We ran transition-state theory on r²SCAN+rVV10 on the etch step (*O)2Si(CH3)2 + HF(g) + NH3(g) → (*O)2SiF(CH3) + CH4(g) + NH3(g) (HF replacing CH3, with NH3 as the proton's relay) on a-SiO$_{2}$ surface at a coverage of 4.1 Si-CH$_{3}$ nm⁻² (at the Si atom initially bonded to two O (1.64, 1.65 Å) and two C (1.84, 1.85 Å), 1.84 Å bond cleaved, 1.45 nm² surface cell) (remark: this method missed its lab check on barriers; a higher saddle may lie on the way; may include the release of crowding strain; one patch of a glass that a learned potential made; one site of one small amorphous model) and found that its log10 of the rate constant of crossing the barrier in s⁻¹ (from the adsorbed state, 25 °C) is -13.3 and its log10 of the rate constant of crossing the barrier in s⁻¹ (from the adsorbed state, 250 °C) is -2.8.